First-principles data

Compound & Space group & Theory & Remark & Result \\
\hline
monoclinic Tl$_3$Pm$_2$TbTe$_6$ & C2/m, no. 12 & HSE06 hybrid DFT & 4f levels left out & calculated least direct gap 1.76 eV; calculated band gap with spin-orbit coupling 0.81 eV; calculated least direct gap with spin-orbit coupling 1.56 eV \\
monoclinic TlAgRuF$_6$ & C2, no. 5 & r2SCAN meta-GGA & - & quadrupole coupling size (Ru) 267 MHz; highest NQR line (Ru) 79.9 MHz \\
monoclinic C$_{12}$H$_{28}$Cd$_3$N$_{30}$O$_2$ & C2, no. 5 & r²SCAN+rVV10 & - & calculated least direct gap 3.29 eV \\
orthorhombic SrPdP$_2$ & Cmcm, no. 63 & r2SCAN meta-GGA & - & plasma frequency 4.54 eV; rms Fermi velocity 7.23 ×10⁵ m/s; resistivity times mean free path 18.6 ×10⁻¹⁶ Ω m²; lowest plasma frequency 2.52 eV; highest plasma frequency 5.89 eV; resistivity times mean free path along best axis 12.7 ×10⁻¹⁶ Ω m² \\